r2SCAN run on hexagonal Ti6NiGe2 (P-62m) finished: average atomic basin volume of titanium from Bader analysis = 12.3 Å^3, average atomic basin volume of nickel from Bader analysis = 20.8 Å^3, average atomic basin volume of germanium from Bader analysis = 23.7 Å^3
r²SCAN+rVV10 run on monoclinic BiMnSe2Cl (C2/m) finished: E_above_hull = 15 meV atom⁻¹, E_coh per atom = 3.44 eV atom⁻¹, mass per unit volume = 6.14 g/cc, formation energy with SOC = -0.841 eV atom⁻¹
r2SCAN run on tetragonal VMnNi2 (P4/mmm) finished: ρλ figure of merit along the worst transport axis = 17.0 ×10⁻¹⁶ Ω m², transport spin polarisation = -35 %
r2SCAN run on monoclinic Pd2Cu2Ag7 (C2/m) finished: orbital-resolved DOS at EF for Pd 4d (eV⁻¹ per Pd atom) = 0.25, orbital-resolved DOS at EF for Cu 3d (eV⁻¹ per Cu atom) = 0.10, orbital-resolved DOS at EF for Ag 4d (eV⁻¹ per Ag atom) = 0.043